{"formula": "intermetallic Li2PtAl(110) surface", "sg": "F-43m, #216", "case": "thickness t = 12.7 Å", "xc": "DFT (LDA)", "near-Fermi-level density of states (DOS, window half-width ≈ 0.2 eV) [states/eV per atom]": 0.384}
{"formula": "intermetallic Sc2Co2Zn(100) surface", "sg": "Immm, #71", "case": "thickness t = 11.8 Å", "xc": "DFT-HSE06", "near-Fermi-level density of states (DOS, window half-width ≈ 0.2 eV) [states/eV per atom]": 0.475}
{"formula": "BaPdGe", "sg": "P213", "case": "(110) surface, 14.3 Å film", "xc": "DFT-PBEsol", "near-Fermi-level density of states (DOS, window half-width ≈ 0.2 eV) [states/eV per atom]": 0.378}
{"formula": "niobium copper telluride NbCuTe2", "sg": "P21/m, #11", "xc": "DFT-PBEsol", "near-Fermi-level density of states (DOS, window half-width ≈ 0.2 eV) [states/eV per atom]": 0.334}
{"formula": "intermetallic YScPt(10-10) surface", "sg": "P-62m, #189", "case": "thickness t = 12.2 Å", "xc": "DFT-HSE06", "near-Fermi-level density of states (DOS, window half-width ≈ 0.2 eV) [states/eV per atom]": 0.864}
{"formula": "intermetallic Mg2Pd2Ga3", "sg": "C2/m, #12", "xc": "MS-PBEl", "near-Fermi-level density of states (DOS, window half-width ≈ 0.2 eV) [states/eV per atom]": 0.259}
{"formula": "intermetallic RuZn3(100) surface", "sg": "I4/mmm, #139", "case": "thickness t = 5.6 Å", "xc": "DFT-HSE06", "near-Fermi-level density of states (DOS, window half-width ≈ 0.2 eV) [states/eV per atom]": 0.583}
{"formula": "intermetallic Ti4TaRu(110) surface", "sg": "C2/m, #12", "case": "thickness t = 11.6 Å", "xc": "DFT (LDA)", "near-Fermi-level density of states (DOS, window half-width ≈ 0.2 eV) [states/eV per atom]": 1.333}
{"formula": "intermetallic BaRh2In(11-20) surface", "sg": "R-3m, #166", "case": "thickness t = 11.5 Å", "xc": "BEEF-vdW", "near-Fermi-level density of states (DOS, window half-width ≈ 0.2 eV) [states/eV per atom]": 0.659}
{"formula": "tungsten molybdenum silicide WMo4Si3", "sg": "I4/mcm, #140", "case": "(101) face, thickness t = 8.7 Å", "xc": "r²SCAN+SOC", "near-Fermi-level density of states (DOS, window half-width ≈ 0.2 eV) [states/eV per atom]": 0.751}
{"formula": "intermetallic ThNiAl", "sg": "P-62m, #189", "xc": "HISS+SOC", "near-Fermi-level density of states (DOS, window half-width ≈ 0.2 eV) [states/eV per atom]": 0.324}
{"formula": "calcium aluminum fluoride Ca2AlF8", "case": "(100) film, ~13 Å thick, indexed on the ordered crystal's axes, outermost Ca replaced by Mg", "xc": "DFT-PBEsol", "near-Fermi-level density of states (DOS, window half-width ≈ 0.2 eV) [states/eV per atom]": 1.134}